Computed values

r²SCAN predicts that ruthenium substituting for aluminum at the Σ9 (221)[1-10] symmetric tilt grain boundary in CsCl-type RuAl (substituting on the most compressed Al site, one antisite atom per 0.80 nm²) (remark: not checked against measurements) has a segregation energy relative to a substitutional site in bulk RuAl (negative = favorable segregation) of -0.22 eV.